Compound; System; Functional; Remark; Energy of the proposed path's top above the adsorbed reactant [eV]
*Ni(PF3)2 → *Ni(PF3) + *PF3 on the Al-terminated (100) facet of NiAl; -; r2SCAN+rVV10//rev-vdW-DF2; "the same calculation in rev-vdW-DF2 missed its lab check; the barrier may be far too high, as the top wasn't joined to the reactant; no saddle, as the path falls straight to the products"; 0.81
reaction Al(CH3)3* → Al(CH3)2* + CH3* on Al-terminated γ-TiAl(110) precovered with 3.7 CH3CH(CH3)O per nm²; 1.37 nm² cell; rev-vdW-DF2; "this method missed its lab check on clean surfaces' barriers; an adsorbed state may be short-lived; it may split as it lands; the layer rearranges into a higher form than its reference, and a lower one may exist; the search may have missed a lower arrangement of the layer; the barrier may be far too high, as the top wasn't joined to the reactant; no saddle, as the path falls straight to the products"; 0.53
AlI3(ad) → AlI2(ad) + I(ad) on Al/Rh-terminated RhAl(110) precovered with PF3 at 3.0 × 10¹⁴ cm⁻²; 1.01 nm² cell; optB88-vdW//rev-vdW-DF2; "the same calculation in rev-vdW-DF2 missed its lab check on clean surfaces' barriers; a bond is so stretched that an adsorbate may be little more than its pieces; an adsorbed state may be short-lived; it may split as it lands; the layer rearranges into a higher form than its reference, and a lower one may exist; no saddle, as the path falls straight to the products"; 0.12
Al(C2H5)3* → Al(C2H5)2* + C2H5* on CH2CHCH2-precovered (2.9 nm⁻²) Al/Ir-terminated IrAl(110); 1.02 nm² cell; optB88-vdW//rev-vdW-DF2; "the same calculation in rev-vdW-DF2 missed its lab check on clean surfaces' barriers; an adsorbed state may be short-lived; it may split as it lands; the barrier may be too high, as the path starts above the reactants' lowest state; the layer rearranges into a higher form than its reference, and a lower one may exist; no saddle was found on the path"; 1.25
RhCl3* → RhCl2* + Cl* on Rh(111) precovered with 5.0 C2H5/nm²; 1.01 nm² cell; RPBE//rev-vdW-DF2; "an adsorbed state may be short-lived; it may split as it lands; no saddle, and the path may rise further"; 0.27
dissociation of adsorbed MoF2 into MoF* and F* on Si-terminated Mo5Si3(110); -; RPBE//rev-vdW-DF2; no saddle, as the path falls straight to the products; 0.03
Ir(CH2CHCH2)(CO)3* → Ir(CH2CHCH)(CO)3* + H* on Ir(211) precovered with 7.7 NH/nm²; 1.82 nm² cell; optB88-vdW//rev-vdW-DF2; "the same calculation in rev-vdW-DF2 missed its lab check on clean surfaces' barriers; an adsorbed state may be short-lived; it may split as it lands; the barrier may be far too high, as the path may not begin at the reactant's lowest pose; the barrier may be far too high, as the top wasn't joined to the reactant; no saddle, as the path falls straight to the products; further bonds break past the saddle"; 1.22
elementary step Hf(HF)(NH)F2* → Hf(NH)F2* + HF* on HfN(100) with mixed Hf/N termination; -; rev-vdW-DF2; "this method missed its lab check; freeing the products takes more than this barrier; no saddle, as the path falls straight to the products; a reactant or product has no intact minimum; the top lies below the separated reactants or products"; -0.10
CF2C(O)CC(CF)O* → CC(O)CC(CF2)O* + F* step on the (001) face of Al/Cu-terminated η2-CuAl, indexed with b < c < a; -; optB88-vdW//rev-vdW-DF2; "the same calculation in rev-vdW-DF2 missed its lab check; no saddle, as the path falls straight to the products"; 0.04
reaction Ti(N(CH3)2)4* → Ti(N(CH3)2)3* + N(CH3)2* on Si/Ti-terminated C54-TiSi2(131) (axes a < b < c); -; RPBE//rev-vdW-DF2; "no saddle, as the path falls straight to the products; the reactant is unbound in this method, so this means little; the top lies below the separated reactants or products"; -0.26